Calculated properties

| Formula | Case | Functional | Mean P–P distance (defect P to 3 neighbours, 64-site cell, 1 k-point) [angstrom] |
|---|---|---|---|
| InP | P$_\text{In}$, charge 0, C3v symmetry | RPBE at r2SCAN's lattice | 2.265 |